DFT results

| Formula | System | Method | Remark | Unrelaxed trap level (+1 → +2, initial-state geometry) above the valence band top of amorphous HfO2 [eV] | Configuration-coordinate difference ΔQ between the +2 and +1 charge states [amu^½ Å] |
|---|---|---|---|---|---|
| an O vacancy near the interface of amorphous HfO2 on amorphous Al2O3 | 0.1 Å into the amorphous Al2O3 from interface 1, at a site bonded to 1 Al + 2 Hf | HSE06 | one site in one model; one charge is only metastable; the glass itself may hold the carrier; the defect moves or rebonds away from this site; a nearby site is lower; a lower state of another sort isn't counted; a lower structure may be missing; this method missed its lab check; includes rebonding | 2.33 | 14.5 |